Calculated properties

LDA run on Mg2CeLa (space group Fm-3m), (110) surface, 5.4 Å film finished: E_vac − EF = 3.6 eV
vdW-DF-C09 run on tetragonal Ge3 La1 Rh1 (space group I4mm), (100) surface plane, 8.8 Å film finished: E_vac − EF = 4.0 eV
r2SCAN+rVV10 run on PdNb2S6 (space group C2/m), sheet, 1 layer finished: E_vac − EF = 5.8 eV
revPBE run on tetragonal Ge1 Ni1 Pt1 Si1 (space group P4mm), (110) surface plane, 7.1 Å film finished: E_vac − EF = 4.6 eV
PBE run on Heusler Ni2MnSn, (110) surface plane, 4.3 Å film finished: E_vac − EF = 4.3 eV
PBE run on orthorhombic Mo1 Ti1 (space group Cmmm), (100) surface plane, 9.4 Å film finished: E_vac − EF = 3.7 eV
LDA run on tetragonal MoB, (110) surface plane, 4.4 Å film finished: E_vac − EF = 5.3 eV
PBEsol run on tetragonal N1 Zr2 (space group P42/mnm), (001) surface plane, 8.2 Å film finished: E_vac − EF = 3.1 eV
optB88-vdW run on WP, (11-20) film, about 10 Å thick finished: E_vac − EF = 5.0 eV
PBE+D3(BJ) run on 2H-LaBr2 (space group P63/mmc), two-dimensional crystal, 2 layers finished: E_vac − EF = 4.0 eV
PBEsol run on Co, (001) thin film, about 14 Å thick finished: E_vac − EF = 4.8 eV
r2SCAN run on orthorhombic Cu2 Ni1 Sn1 (space group Cmcm), (001) surface plane, 6.5 Å film finished: E_vac − EF = 4.6 eV
vdW-DF-C09 run on NbSTe (space group R3m), sheet, 2 layers (remark: doubtful) finished: E_vac − EF = 5.3 eV
PBE run on trigonal N3 Sc2 Y1 (space group P-3m1), (10-10) surface plane, 8.5 Å film finished: E_vac − EF = 3.7 eV
PBEsol run on orthorhombic Cu1 Ni2 Sn1 (space group Ama2), (100) surface plane, 4.2 Å film finished: E_vac − EF = 4.7 eV
PW91 run on C16 Zr2Ni (space group I4/mcm), (101) surface, 8.2 Å film finished: E_vac − EF = 2.9 eV
PBE run on dhcp Al (space group P63/mmc), (0001) surface, 11.8 Å film finished: E_vac − EF = 4.0 eV [experimental value: Al (phase not stated): work function = 4.3 eV (typical, very clean surface)]
PBEsol run on AuPdZn2 (space group Fm-3m), (110) surface, 8.8 Å film finished: E_vac − EF = 4.9 eV
PBEsol run on RhCo (space group C2/m), (001) surface, 7.9 Å film finished: E_vac − EF = 4.9 eV
PBEsol run on Hf1 Se1, (11-20) thin film, about 9 Å thick, with O for the outermost Se finished: E_vac − EF = 4.3 eV
PBEsol run on cubic Au3 Cr1 (space group Pm-3m), (111) surface plane, 7.0 Å film finished: E_vac − EF = 4.9 eV
PBE run on WGeSi (space group I4mm), (110) surface, 4.6 Å film finished: E_vac − EF = 4.5 eV
PBEsol run on CoNi2Si6 (space group I4/mmm), (100) surface, 3.8 Å film finished: E_vac − EF = 4.6 eV
WC run on FeB-type ZrSi, (001) surface plane, 7.9 Å film finished: E_vac − EF = 3.9 eV